When tantalum molybdenum sulfide (Ta₄MoS₁₀) (Cmcm, No. 63) is calculated with r²SCAN+rVV10 (remark: the magnetic order is undecided), the largest atomic magnetic moment is 0.33 μB, the volume magnetization μ0M is 0.00 T, the magnitude of the spin polarization at the Fermi level is 0.00 % and the energy advantage of parallel spin alignment over the best alternative arrangement is -1 meV per magnetic atom.
We ran r²SCAN on Fe2Co13 (C2/m) and found that its largest atomic magnetic moment is 2.96 μB, its volume magnetization μ0M is 2.14 T, its magnitude of the spin polarization at the Fermi level is 67 % and its energy advantage of parallel spin alignment over the best alternative arrangement is 83 meV per magnetic atom.
When scandium iron silicide (Sc₃FeSi₃) (C2/m, No. 12) is calculated with r²SCAN, the largest atomic magnetic moment is 1.72 μB, the volume magnetization μ0M is 0.00 T, the magnitude of the spin polarization at the Fermi level is 0.00 % and the energy advantage of parallel spin alignment over the best alternative arrangement is -78 meV per magnetic atom.
We ran r²SCAN on FeCo₂Sn₂ intermetallic (Pmma, No. 51) and found that its largest atomic magnetic moment is 2.94 μB, its volume magnetization μ0M is 0.69 T, its magnitude of the spin polarization at the Fermi level is 41 % and its energy advantage of parallel spin alignment over the best alternative arrangement is 27 meV per magnetic atom.
We ran r²SCAN on Ba₂GeN (Pnma, No. 62) (remark: the magnetic order is undecided) and found that its largest atomic magnetic moment is 0.06 μB, its volume magnetization μ0M is 0.03 T and its magnitude of the spin polarization at the Fermi level is 20 %.
We ran r²SCAN on chromium iron aluminum boride (CrFe₂AlB₄) (Pmmm, No. 47) (remark: the magnetic order is undecided) and found that its largest atomic magnetic moment is 1.64 μB, its volume magnetization μ0M is 0.00 T, its magnitude of the spin polarization at the Fermi level is 0.00 % and its energy advantage of parallel spin alignment over the best alternative arrangement is -2 meV per magnetic atom.
When barium iridium oxide (BaIr₂O₆) (P3̄1m, No. 162) is calculated with HSE06, the largest atomic magnetic moment is 0.72 μB and the volume magnetization μ0M is 0.00 T.
We ran r²SCAN on magnesium vanadium oxide (Mg₄VO₅) (I4/m, No. 87) and found that its largest atomic magnetic moment is 2.17 μB, its volume magnetization μ0M is 0.00 T and its energy advantage of parallel spin alignment over the best alternative arrangement is -52 meV per magnetic atom.
When Np₃Ni₈Zn intermetallic (R3̄m, No. 166) is calculated with r²SCAN, the largest atomic magnetic moment is 3.38 μB, the volume magnetization μ0M is 0.00 T, the magnitude of the spin polarization at the Fermi level is 0.00 % and the energy advantage of parallel spin alignment over the best alternative arrangement is -51 meV per magnetic atom.
We ran r²SCANh on Mn₂GaSbO₆ (R3, No. 146) and found that its largest atomic magnetic moment is 4.20 μB, its volume magnetization μ0M is 0.00 T and its energy advantage of parallel spin alignment over the best alternative arrangement is -28 meV per magnetic atom.
We ran r²SCAN+U+rVV10 on MnMo3Sb4O4F36 (P1) (remark: the magnetic order is undecided) and found that its largest atomic magnetic moment is 1.37 μB, its volume magnetization μ0M is 0.02 T and its energy advantage of parallel spin alignment over the best alternative arrangement is 0.0 meV per magnetic atom.
When WSi₃₅C₃₆ (P3m1, No. 156) is calculated with r²SCAN, the largest atomic magnetic moment is 0.73 μB, the volume magnetization μ0M is 0.00 T and the energy advantage of parallel spin alignment over the best alternative arrangement is -9 meV per magnetic atom.
We ran r²SCAN on La₃SiN (Pnma, No. 62) and found that its largest atomic magnetic moment is 0.07 μB, its volume magnetization μ0M is 0.06 T and its magnitude of the spin polarization at the Fermi level is 6 %.
When Fe8Ni (I4/mmm) is calculated with r²SCAN, the largest atomic magnetic moment is 2.89 μB, the volume magnetization μ0M is 2.48 T, the magnitude of the spin polarization at the Fermi level is 38 % and the energy advantage of parallel spin alignment over the best alternative arrangement is 240 meV per magnetic atom.
When YZrSb (I4/mmm) is calculated with r²SCAN (remark: the magnetic order is undecided), the largest atomic magnetic moment is 0.08 μB, the volume magnetization μ0M is 0.05 T, the magnitude of the spin polarization at the Fermi level is 23 % and the energy advantage of parallel spin alignment over the best alternative arrangement is 0.0 meV per magnetic atom.
We ran r²SCAN on chromium boride (Cr₂B₃) (Cmcm, No. 63) and found that its largest atomic magnetic moment is 1.70 μB, its volume magnetization μ0M is 0.00 T and its magnitude of the spin polarization at the Fermi level is 0.00 %.
When thulium tantalum vanadium carbide (Tm₇Ta₈VC₁₆) (P1̄, No. 2) is calculated with r²SCAN (remark: 4f moments left out), the largest atomic magnetic moment is 0.70 μB, the volume magnetization μ0M is 0.00 T, the magnitude of the spin polarization at the Fermi level is 0.00 % and the energy advantage of parallel spin alignment over the best alternative arrangement is -9 meV per magnetic atom.
When scandium germanide (Sc₃Ge) (P4₂/n, No. 86) is calculated with r²SCAN+rVV10 (remark: the magnetic order is undecided), the largest atomic magnetic moment is 0.32 μB, the volume magnetization μ0M is 0.19 T, the magnitude of the spin polarization at the Fermi level is 1 % and the energy advantage of parallel spin alignment over the best alternative arrangement is 0.0 meV per magnetic atom.
When Zr4Cu3 (I4/mmm) is calculated with r²SCAN (remark: the magnetic order is undecided), the largest atomic magnetic moment is 0.40 μB, the volume magnetization μ0M is 0.00 T, the magnitude of the spin polarization at the Fermi level is 0.00 % and the energy advantage of parallel spin alignment over the best alternative arrangement is -3 meV per magnetic atom.
When barium strontium chromium sulfide (Ba₁₇SrCr₁₂S₃₆) (C2, No. 5) is calculated with HSE06 (remark: the magnetic order is undecided), the largest atomic magnetic moment is 2.89 μB and the volume magnetization μ0M is 0.00 T.
When titanium telluride (Ti₃Te₄) (C2/m, No. 12) is calculated with r²SCAN, the largest atomic magnetic moment is 1.30 μB, the volume magnetization μ0M is 0.26 T, the magnitude of the spin polarization at the Fermi level is 93 % and the energy advantage of parallel spin alignment over the best alternative arrangement is 11 meV per magnetic atom.
We ran PBEsol on TaMn3 (P3m1) and found that its largest atomic magnetic moment is 2.78 μB, its volume magnetization μ0M is 0.00 T, its magnitude of the spin polarization at the Fermi level is 0.00 % and its energy advantage of parallel spin alignment over the best alternative arrangement is -63 meV per magnetic atom.
When Zr₂Fe₂Co₁₅ intermetallic (R3̄m, No. 166) is calculated with r²SCAN, the largest atomic magnetic moment is 2.91 μB, the volume magnetization μ0M is 1.47 T, the magnitude of the spin polarization at the Fermi level is 51 % and the energy advantage of parallel spin alignment over the best alternative arrangement is 136 meV per magnetic atom.
When nickel metavanadate (C2/m, No. 12) is calculated with r²SCAN+U (remark: the magnetic order is undecided), the largest atomic magnetic moment is 1.69 μB, the volume magnetization μ0M is 0.00 T and the energy advantage of parallel spin alignment over the best alternative arrangement is 0.0 meV per magnetic atom.